- formation of Ir(CH2CHCH2)(CO)2* and CO* from Ir(CH2CHCH2)(CO)3* on iridium (211) precovered with NH at an areal density of 7.7 × 10¹⁴ cm⁻², slab area 1.82 × 10⁻¹⁴ cm² per cell: r²SCAN+rVV10//rev-vdW-DF2 (remark: the same calculation in rev-vdW-DF2 missed its lab check on clean surfaces' barriers) TS energy vs. gas-phase reactant -3.79 eV
- platinum dialuminide (Fm-3m), vacancy-assisted Ti migration, substitutional on the Al site, paired with an Al vacancy, chemical potentials limited by the elemental phases or spontaneous vacancy formation, competing compounds neglected: RPBE on r²SCAN geometries (remark: the same calculation in r2SCAN missed its lab check; diffusion in real samples may be far faster) activation energy of diffusion with equilibrium vacancies, Pt-rich 1.75 eV, activation energy of diffusion with equilibrium vacancies, Al-rich 3.07 eV